DFT results

crystal & space group & system & method & remark & result \\
\hline
Mo3Si (molybdenum silicide) & Pm-3n, cubic & free-standing 0.92 nm thick (100) film, 7 atomic layers thick, Mo/Si-terminated on both sides, at 300 K, current parallel to the better-conducting in-plane <100> axis & PBEsol + non-self-consistent spin-orbit coupling on rescaled r²SCAN geometries & not checked against measurements & Sharvin conductance per width G_Sh/W at a Fermi-level offset of -0.2 eV 6.84 G₀/nm; Sharvin conductance per width G_Sh/W at a Fermi-level offset of -0.1 eV 7.97 G₀/nm; Sharvin conductance per width G_Sh/W at a Fermi-level offset of +0.1 eV 8.51 G₀/nm; Sharvin conductance per width G_Sh/W at a Fermi-level offset of +0.2 eV 8.28 G₀/nm \\
the reaction CH2C(CH2)N* → CH2CN* + CH2* on Hf/N-terminated HfN(100) & - & - & RPBE//rev-vdW-DF2 & not checked against measurements & Δ_rE for separately adsorbed species 0.40 eV \\
Ti in place of Al at the Σ = 7 (321) symmetric tilt grain boundary (tilt axis [-111]) in CsCl-type RuAl & - & solute swapped for an Al atom 2.9 Å from the plane of the boundary, one per 1.00 nm² of boundary area & DFT-r2SCAN & not checked against measurements & segregation energy E_seg (zero: solute substituting in bulk RuAl, negative: bound) 0.03 eV \\
polar orthorhombic (Pca21) ZrO2 with Y on 6.25% of the cation sites and H on 3.12% of the anion sites & - & stress-free, one quasi-random Zr30Y2O62H2 cell, uniform polarization reversal with oxygen crossing the cation planes, through Pbcm & DFT-r2SCAN & the same calculation in r2SCAN+rVV10 missed its lab check; real films switch at far lower fields & forward-switching intrinsic E_c, from the steepest gradient of the energy–polarization path 14.1 MV/cm; intrinsic coercive field for backward switching, from the steepest slope of the energy path 14.1 MV/cm \\
bare Mo(110) surface & - & band of the symmetric Si-C stretch of CH3 bonded to Mo and Si (one mode per cell) at the reacting site before the step Cl* + SiMe3* → SiMe3Cl (earlier: SiMe3Cl dissociates at its bond to Cl), 1.1 nm² per periodic cell & r²SCAN+rVV10 & such values missed their lab check in r2SCAN+rVV10 & harmonic frequency 594 cm^-1; harmonic frequency with H replaced by D 557 cm^-1 \\
hydrolytic cleavage of the Si-O linkage of Si(CH2NH2)(OH)2-OSiH3 in neutral water (cluster model, low-k film or silane monolayer) & - & neat H₂O, associative path, 3 added explicit H₂O & LC-ωPBE-D3(BJ)/SMD//B3LYP-D4 & this method missed its lab check; the change with temperature is unreliable & per-bond log10 TST rate (rate in s⁻¹) in water alone at T = 80 °C 4.1; per-bond log10 TST rate (rate in s⁻¹) in water alone at T = 160 °C 4.1 \\
the gas-phase ion-pair formation e⁻ + SbCl2(NiPr2) → SbCl2⁻ + NiPr2⁺ (rearranged) + e⁻ & - & - & r²SCAN-D4//ωB97X-D3(BJ) & not checked against measurements; a ground state's spin is unsure & thermodynamic threshold (T = 0 K) 5.17 eV \\
aqueous-phase Si–H bond rupture in the hydrogen-rich nitride or polysilazane model SiH2(NH2)–H induced by OH⁻ & - & with 3 extra explicit water molecules and 1 M etchant, via an associative route & LC-ωPBE-D3(BJ)/SMD//B3LYP-D4 & this method missed its lab check & maximum Gibbs energy rise from the reactants or any minimum to a later transition state at 25 °C 49.2 kJ/mol; log10 of the Eyring rate constant per bond (s⁻¹) at 25 °C and 1 M etchant 4.2 \\
H-terminated 4H-SiC(000-1) (one H per top C atom) after adsorption of 1.0 HCl per nm² & - & 0.98 nm² slab cell & r²SCAN+rVV10 & a rebuilt layer, which a real surface needn't reach; from a provisional projection; on the hexagonally stacked one of this polytype's two terraces & mean ICOHP of the intact C–Si back bonds before modification, for surface C bonded to 1 H of the added atoms -7.21 eV; mean ICOHP of the intact C–Si back bonds after modification, for surface C bonded to 1 added H -7.36 eV \\
Si on Ga's site with added H near the interface of Al2O3 on GaN(0001) & - & 6.1 Å from the Al2O3/Ga-face GaN(0001) interface (interface 1), on the GaN side & DFT-r2SCAN & one site in one model; the passivant doesn't stay bonded at the defect; this method missed its lab check & relaxed N-H bond length, charge +2 1.013 angstrom; harmonic N–H stretching wavenumber in charge state +2 3514 cm^-1; fundamental N-H stretch frequency (anharmonic), charge state +2 3369 cm^-1; harmonic N-D stretch wavenumber at charge state +2 2568 cm^-1; anharmonic N-D stretch wavenumber at charge state +2 2489 cm^-1 \\
loss of one F atom from adsorbed SiHF2 to the surface, forming SiHF* and F*, on Si-terminated Mo5Si3(110) & - & - & r²SCAN+rVV10//rev-vdW-DF2 & the same calculation in rev-vdW-DF2 missed its lab check & barrier height from the adsorbed reactant to the transition state 1.18 eV \\
HfO2 & Pca21 & Mg on Hf's site, net spin 1 μB at charge +1 and 0 μB at charge 0, in a metastable form at charge 0 & DFT-HSE06 & the same atoms are lower as another defect & mass-weighted displacement ΔQ between charge states +1 and 0 3.05 amu^½ Å; maximum atomic displacement between charge states +1 and 0 0.16 angstrom \\
isolated Sr atom on defective free-standing ML GaS (one V_S, upper face) & - & at its adsorption site for approach from above & r²SCAN+rVV10 & - & Bader charge of Sr 1.53 e; Hirshfeld spin population of Sr, N↑ − N↓ 0.00 μ_B; net magnetic moment (spin) 0.0 μ_B; nearest-neighbour Sr–S distance 2.72 angstrom; nearest-neighbour Sr–Ga distance 3.02 angstrom \\
bare AlN(10-10) surface & - & reaction MeOH → OMe* + H* (dissociative adsorption), in-plane supercell area 0.93 nm² & r²SCAN+rVV10 & not checked against measurements & binding energy before reaction (negative if bound) -1.63 eV; reaction energy with the separated reactants as the zero of energy, to the product -3.12 eV \\
the reactant complex of the gas-phase protolysis GaF3 + CH3CH2OH → Ga(CH3CH2O)F2 + HF & - & singlet & ωB97X-D3(BJ) & - & hydrogen–fluorine distance for the bond that the reaction forms 2.60 angstrom; MBO of the H–F bond that forms in the reaction 0.00 \\
β-Si3N4(0001) (6.0 NH2/nm², 6.0 NH/nm²) & - & Si atom (in C6H18N3Si; bonded to 3 N, and to N of the surface) of the adsorbed product of the step N-H* + SiH(NMe2)3 → N-Si(NMe2)3* + H2, at a coverage of 0.67/nm² & r²SCAN ΔSCF on r²SCAN+rVV10 geometries & its lab check passed, but had no case like this; the product may have lower forms & Si 2p3/2 BE (vs. E_vac of the adsorbate-free surface, one-point calibration to experiment) 105.25 eV; Si 2p3/2 binding energy shift relative to the substrate peak 0.58 eV; Si 2p3/2 CLS in the initial-state approximation, relative to the substrate peak 0.18 eV; core-hole screening contribution to the Si 2p3/2 BE shift relative to the substrate signal 0.40 eV \\